DFT results

1. O on C's site near the interface of SiO2 on 4H-SiC(11-20), 2.5 Å into the 4H-SiC from interface 1: HISS (remark: one site in one model; the same calculation in HSE06 missed its lab check) E<sub>t</sub> − E<sub>v</sub> (+2/+1), 4H-SiC 0.05 eV, E<sub>t</sub> − E<sub>v</sub> (+1/0), 4H-SiC 1.74 eV